{"formula": "NiPt2Fe", "sg": "P4/mmm", "xc": "r2SCAN+rVV10", "remark": "doubtful: the cell and its end members may not have kept one structure", "mixing energy relative to Ni3Fe and Pt3Fe in the Pm-3m structure [meV per atom]": -66.03}